First-principles data

Q: What does PBEsol give for SrKH<sub>3</sub> [Pm-3m]?
A: The formation energy per atom is 0.03 eV/atom.